First-principles data

According to PET-OMAD-S (machine-learned potential), CsCl-type nickel monoaluminide (remark: without LO-TO splitting) has a highest optical phonon frequency at Γ of 297 cm⁻¹.